First-principles data

We ran HSE06 (partly with r2SCAN force constants) + T-matrix and Boltzmann transport on H in an interstitial position (H<sub>i</sub>) in cubic aluminum phosphide (charge +1, defect conc. 1E20 cm-3, w/o free-carrier scattering) (remark: the same calculation in r2SCAN missed its lab check on dopants that give free carriers; the defect's scattering is probably a little low; rough, as an atom is too loosely held to be harmonic) and found that its lattice thermal conductivity at 300 K (with only the defect's force-constant change, as if it had no mass) is 44.6 W/(m K).

We ran PBEsol (partly with r2SCAN force constants) + T-matrix and Boltzmann transport on O in an interstitial position (O<sub>i</sub>) in gallium nitride (charge -2, defect conc. 1E20 cm-3, w/o free-carrier scattering) (remark: the same calculation in r2SCAN missed its lab check on dopants that give free carriers; the defect's scattering is probably a little low) and found that its lattice thermal conductivity at 300 K (perpendicular to c) is 93.5 W/(m K) and its lattice thermal conductivity at 300 K (along c) is 91.9 W/(m K).

We ran PBEsol (partly with r2SCAN force constants) + T-matrix and Boltzmann transport on a Cl-for-C substitution (Cl<sub>C</sub>) in 4H-silicon carbide (4H, hex. C site, net charge +3, excl. free-carrier scattering, orientation avg.) (remark: the same calculation in r2SCAN missed its lab check on dopants that give free carriers; the defect's scattering is probably a little low; from a small supercell, whose images affect the defect strongly) and found that its lattice thermal conductivity at 300 K (1e17 defects/cm³) is 424 W/(m K), its lattice thermal conductivity at 300 K (1e18 defects/cm³) is 416 W/(m K), its lattice thermal conductivity at 300 K (1e19 defects/cm³) is 359 W/(m K), its lattice thermal conductivity at 300 K (1e20 defects/cm³) is 213 W/(m K) and its lattice thermal conductivity at 300 K (1e21 defects/cm³) is 95.8 W/(m K).

When a Co-for-Al substitution (Co<sub>Al</sub>) in alpha-alumina (R-3c) (1 × 10^20 defects per cm^3, each with charge -1 and 3 unpaired electrons, no phonon scattering by free carriers) is calculated with PBEsol (partly with r2SCAN force constants) + T-matrix and Boltzmann transport (remark: the same calculation in r2SCAN missed its lab check on dopants that give free carriers; the defect's scattering is probably a little low; leaves out scattering by the defect's spin or reorientation), the lattice thermal conductivity at 300 K (perpendicular to c) is 30.2 W/(m K) and the lattice thermal conductivity at 300 K (along c) is 30.1 W/(m K).

We ran r2SCAN + T-matrix and Boltzmann transport on Sn on Zn's site in ZnInGaO4 (R3m) (ordered model, charge +2, no free-carrier scattering, 1e20 defects/cm³, averaged over directions) (remark: this method missed its lab check on dopants that give free carriers; the defect's scattering is probably a little low; the real, disordered material conducts heat much less well) and found that its lattice thermal conductivity at 300 K (free paths limited by boundaries to 20 nm) is 5.16 W/(m K), its lattice thermal conductivity at 300 K (free paths limited by boundaries to 100 nm) is 8.89 W/(m K) and its lattice thermal conductivity at 300 K (free paths limited by boundaries to 1000 nm) is 15.0 W/(m K).

We ran r2SCAN + T-matrix and Boltzmann transport on a Na-for-Ga substitution (Na<sub>Ga</sub>) in gallium arsenide (charge -2, defect conc. 1E20 cm-3, w/o free-carrier scattering) (remark: this method missed its lab check on dopants that give free carriers; the defect's scattering is probably a little low) and found that its lattice thermal conductivity at 300 K (with only the defect's force-constant change) is 19.1 W/(m K).

When substitutional Pt (Pt<sub>C</sub>) in carbon (Fd-3m) (charge state +2, free-carrier scattering neglected) is calculated with r2SCAN + T-matrix and Boltzmann transport (remark: this method missed its lab check on dopants that give free carriers), the lattice thermal conductivity at 300 K (1e17 defects/cm³) is 2310 W/(m K), the lattice thermal conductivity at 300 K (1e18 defects/cm³) is 2150 W/(m K), the lattice thermal conductivity at 300 K (1e19 defects/cm³) is 1480 W/(m K), the lattice thermal conductivity at 300 K (1e20 defects/cm³) is 477 W/(m K) and the lattice thermal conductivity at 300 K (1e21 defects/cm³) is 91.2 W/(m K).

We ran r2SCAN + T-matrix and Boltzmann transport on an As-for-B substitution (As<sub>B</sub>) in boron nitride (F-43m) (defect charge +1, spin moment 1 μ<sub>B</sub>, phonon-electron scattering not included) (remark: this method missed its lab check on dopants that give free carriers; the defect's scattering is probably a little low; leaves out scattering by the defect's spin or reorientation) and found that its lattice thermal conductivity at 300 K (1e17 defects/cm³) is 810 W/(m K), its lattice thermal conductivity at 300 K (1e18 defects/cm³) is 777 W/(m K), its lattice thermal conductivity at 300 K (1e19 defects/cm³) is 621 W/(m K), its lattice thermal conductivity at 300 K (1e20 defects/cm³) is 303 W/(m K) and its lattice thermal conductivity at 300 K (1e21 defects/cm³) is 93.6 W/(m K).

We ran HSE06 (partly with r2SCAN force constants) + T-matrix and Boltzmann transport on a Ta-for-Zn substitution (Ta<sub>Zn</sub>) in zinc oxide (q = +3, w/o free-carrier scattering, directional avg.) (remark: the same calculation in r2SCAN missed its lab check on dopants that give free carriers; the defect's scattering is probably a little low) and found that its lattice thermal conductivity at 300 K (1e17 defects/cm³) is 53.9 W/(m K), its lattice thermal conductivity at 300 K (1e18 defects/cm³) is 52.2 W/(m K), its lattice thermal conductivity at 300 K (1e19 defects/cm³) is 43.2 W/(m K), its lattice thermal conductivity at 300 K (1e20 defects/cm³) is 22.5 W/(m K) and its lattice thermal conductivity at 300 K (1e21 defects/cm³) is 7.80 W/(m K).

When a Re-for-Al substitution (Re<sub>Al</sub>) in aluminum nitride (uncharged defects at 1E20/cm3, mean over crystal directions) is calculated with PBEsol (partly with r2SCAN force constants) + T-matrix and Boltzmann transport (remark: the same calculation in r2SCAN missed its lab check), the lattice thermal conductivity at 300 K (free paths limited by boundaries to 20 nm) is 25.9 W/(m K), the lattice thermal conductivity at 300 K (free paths limited by boundaries to 100 nm) is 47.7 W/(m K) and the lattice thermal conductivity at 300 K (free paths limited by boundaries to 1000 nm) is 65.7 W/(m K).

We ran HSE06 (partly with r2SCAN force constants) + T-matrix and Boltzmann transport on an In-for-Ga substitution (In<sub>Ga</sub>) in beta-gallium oxide (C2/m) (octahedral Ga site, neutral charge state, defect concentration 1 × 10²⁰ cm⁻³, directionally averaged) (remark: the same calculation in r2SCAN missed its lab check) and found that its lattice thermal conductivity at 300 K (with only the defect's mass change) is 15.7 W/(m K) and its lattice thermal conductivity at 300 K (with only the defect's force-constant change) is 15.7 W/(m K).

When a F-for-P substitution (F<sub>P</sub>) in cubic boron phosphide (q = +1, S = 1/2, F relaxed off-site, no electron-phonon scattering, defect density 1e20 cm⁻³) is calculated with r2SCAN + T-matrix and Boltzmann transport (remark: this method missed its lab check on dopants that give free carriers; leaves out scattering by the defect's spin or reorientation), the lattice thermal conductivity at 300 K (free paths limited by boundaries to 20 nm) is 23.7 W/(m K), the lattice thermal conductivity at 300 K (free paths limited by boundaries to 100 nm) is 46.1 W/(m K) and the lattice thermal conductivity at 300 K (free paths limited by boundaries to 1000 nm) is 72.3 W/(m K).